First-principles data

| formula | case | functional | remark | stable charge across the gap of β-Ga2O3 [e] |
|---|---|---|---|---|
| Al on Ga's site near the interface of amorphous Al2O3 on β-Ga2O3(-201) | 2.3 Å into the β-Ga2O3 from interface 1 | r2SCAN | one site in one model; shallow levels aren't counted | 0.00 |